Computed values

- bismuth tantalate(0 1 0) surface [Cm], film 7.9 angstroms in thickness: DFT (r2SCAN) electron affinity 3.32 eV
- MgAl2GeO6(0 1 0) surface [C2/c], film 10.2 angstroms in thickness: DFT (r2SCAN) electron affinity 3.54 eV
- In4GaPAs4(0 1 0) surface [Cm], film 6.3 angstroms in thickness: DFT (r2SCAN) electron affinity 4.48 eV
- Rb2CaBr4(0 1 0) surface [C2/m], film 10.8 angstroms in thickness: DFT (PBEsol) electron affinity 2.19 eV
- BaMg2P2O8(10-11) surface [P-3], film 8.0 angstroms in thickness: hybrid DFT (HSE06) electron affinity 1.40 eV
- Ag2CrGaF8(0 1 0) surface [Cmmm], film 7.6 angstroms in thickness: DFT (r2SCAN) electron affinity 4.39 eV
- BaLaS2F(1 0 0) surface [P4/nmm], film 4.2 angstroms in thickness: DFT (PBEsol) electron affinity 3.16 eV
- corundum-type indium oxide(11-20) surface, film 8.3 angstroms in thickness: hybrid DFT (HSE06) electron affinity 5.44 eV; vs experiment: In2O3 (Ia-3): electron affinity = 4.5 eV